Calculated properties

compound & space group & case & theory & remark & substitution energy E_sub [eV] \\
\hline
MoIr2Co & Cmcm & Ni_Co center, 1 in 8 & PET-OMat-S (machine-learned potential) & - & 0.10 \\
Hf3ZrS5Te3 & Pm & Bi_Te center (next to 2 Hf and 1 Zr), 1 in 6 & vdW-DF2 & doubtful: it includes the strain energy of another functional's geometry & 1.46 \\
Cd2Hg3Zn3Te8 & P-4 & Sb substituting for Zn (site 2 of 2), 1 in 6 & r2SCAN & doubtful & 2.45 \\
V7Ni6 & R-3m & Hf_V center (6-fold site), 1 in 28 & PBEsol & - & 0.69 \\